Calculated properties

According to DFT (r2SCAN), ScBC (P63/mmc) has an energy of formation of -0.7 eV/atom.

According to DFT (r2SCAN), tungstenite (WS2) (#194) has a mean electron mass of 0.53 m_e.

According to AM05+U, the (10-10) surface of delafossite InCuO2 (R-3m) (4.8 Å film) (remark: doubtful: it includes the strain energy of another functional's geometry) has a surface energy of 1.4 J/m2.

According to r²SCAN+SOC, a vanadium-on-zirconium substitution in ordered Hf0.25Zr0.75C (#221) (1 out of 12) (remark: doubtful: it includes the strain energy of another functional's geometry) has a substitution energy of 2.0 eV.

At the DFT (PBE) level, the point defect O_C in Ti2CN (#166) (14.3% O doping) shows a lattice constant a of 3.032 Å, a lattice constant c of 14.87 Å, a mean distance from the doped site to its 6 nearest neighbours of 2.218 Å and a change in volume per atom of -0.088 %.

At the DFT (r2SCAN) level, a 2D sheet of ScAgP2S6 (#163) (1-layer) shows an electron affinity of 4.1 eV.

At the DFT (PBE) level, a (110) slab of full-Heusler Co2FeAl (6.0 Å thick film) shows a density of states within about 0.2 eV of the Fermi level of 0.778 states/eV per atom, a spin polarisation near the Fermi level of -40.36 % and a largest spin moment on one atom of 2.644 μB.

According to DFT (PBEsol), InGa2Al3P3As3 (#8) has a mean distance from Ga to its 4 nearest neighbours of 2.399 Å and a mean distance from In to its 4 nearest neighbours of 2.563 Å.

At the DFT (r2SCAN) level, Ga substituting for Al (site 3 of 3) in Al3BAs4 (R3m) (1 in 12) shows a calculated widest gap near the Fermi level of 0.628 eV and a calculated gap between filled and empty levels of 0.628 eV.

According to DFT (LDA), a 2D sheet of NbWS4 (#6) (2-layer) has a density of states within about 0.2 eV of the Fermi level of 0.484 states/eV per atom.

At the DFT (PBE) level, Mo2AlN3 (#155) shows an energy of formation of -0.7 eV/atom.

At the DFT (PBEsol) level, a (010) slab of NbMn (#65) (6.7 Å thick film) shows a density of states within about 0.2 eV of the Fermi level of 1.118 states/eV per atom, a spin polarisation near the Fermi level of 0.30 % and a largest spin moment on one atom of 1.813 μB.

According to revPBE, a sheet of Bi2AsSbSe3Te3 has a mean electron mass of 0.11 m_e.

At the DFT (PBE) level, the point defect Pt_Co in fluorite-type CoSi2 (1 out of 8) (remark: doubtful: it includes the strain energy of another functional's geometry) shows a substitution energy of 0.1 eV.

At the DFT (PBE) level, CsRbSnCl6 (#216) shows a mean electron mass of 0.53 m_e.

According to HSE06@PBE, cubic BAs has a calculated band gap of 1.9 eV. Measurements on it find a band gap of 1.82 eV (zincblende).

At the PET-OMat-S (machine-learned potential) level, a (100) slab of Pb2SnSeTe2 (#44) (8.9 Å thick film) shows a surface energy of 0.2 J/m2.

According to hybrid DFT (HSE06), a (010) slab of Ge2Sb2Te5 (#8) (6.0 Å thick film) has a calculated smallest direct gap of 0.703 eV. Measurements on bulk Ge2Sb2Te5 (hexagonal, P-3m1) find an optical gap of 0.5 eV.

According to HSE06@PBE, a (100) slab of K2HgO2 (#139) (7.8 Å thick film) has an electron affinity of 1.3 eV.

According to MACE-MPA-0 (machine-learned potential), a (10-10) slab of Cd3MgZn2O6 (#157) (5.1 Å thick film) has a surface energy of 0.7 J/m2.

At the PET-OMAD-S (machine-learned potential) level, a (10-10) slab of 4H-SiC (H-capped slab of thickness 5.4 Å) shows a surface energy relative to the bulk and H2 molecules of -0.030 J/m².

According to BLYP, a (100) slab of KCu3S2 (#12) (19.8 Å thick film) has an ionization energy of 3.0 eV.

At the DFT (PBEsol) level, the neutral point defect V_Sn (site 3 of 3) in ordered Sn0.5Ge0.5 (#156) (24 atoms per supercell) (remark: doubtful) shows a density of states within about 0.4 eV of the Fermi level of 0.330 states/eV per atom.

According to r²SCAN+D3(BJ), a sheet of W2Se3Te (C2/m) (2 layers) has an electron affinity of 4.0 eV.